Compound	System	Method	Remark	Result
amorphous InGaZnO_x (In/Ga/Zn molar ratio 3/2/1)	H on metal at interstitial H (charge -1)	HSE06 on r2SCAN geometries	such values missed their lab check, which had only other elements; a learned potential made the glass; some sites aren't minima in HSE06; some sites include a lasting rearrangement of the glass; most sites probably have a lower form	magnitude of the ²H NQCC C_Q, 7-site average 0.059 MHz; minimum magnitude of the ²H quadrupolar coupling constant C_Q over 7 sites 0.038 MHz; largest absolute ²H quadrupole coupling constant C_Q among 7 sites 0.082 MHz; variability (1 SD) in the magnitude of the ²H QCC (C_Q) across 7 sites 0.015 MHz
V_O–H complex near the a-Al2O3/a-InGaZnO4 interface	z = 5.1 Å into amorphous Al2O3, with z = 0 at interface 2	HISS	one site in one model; includes a wider rearrangement of the stack; a lower structure may be missing; the passivant doesn't stay bonded at the defect; not checked against measurements	dissociation energy for release of a free H atom, defect charge q = +2 in both initial and final states -0.49 eV